Simulation summary

Crystal; Symmetry; Method; Remark; E_form [eV atom⁻¹]
ordered Ag2HgSnSe3.5S0.5; Pm, No. 6; r²SCAN; -; -0.29
Sr3NbAl2O9; P-3m1, No. 164; r²SCAN; -; -3.15
CdSn7O8; Pmm2; r²SCAN; doubtful: it includes the strain energy of another functional's geometry; -1.31
RuPt5; P4/mmm; r²SCAN+SOC; -; 0.00